Computed values

Calculations on the (110) HfTiMoNi surface [F4̄3m, #216] (4.4 Å thick layer) with DFT-r2SCAN yield a density of states within about 0.2 eV of the Fermi level of 0.785 states/eV per atom.

With DFT-r2SCAN, we obtain for the (110) Ru₂NiGeSi₂ surface [P4/mmm, #123] (4.2 Å thick layer) a density of states within about 0.2 eV of the Fermi level of 0.472 states/eV per atom.

Calculations on the (110) Co₂CuAl₃ surface [P4/mmm, #123] (6.0 Å thick layer) with DFT-r2SCAN yield a density of states within about 0.2 eV of the Fermi level of 0.389 states/eV per atom and a spin polarisation near the Fermi level of -1.36 %.

With DFT-PBEsol, we obtain for L10 NbIr a density of states within about 0.2 eV of the Fermi level of 0.795 states/eV per atom and a mean Fermi velocity of 6.319 10⁵ m/s.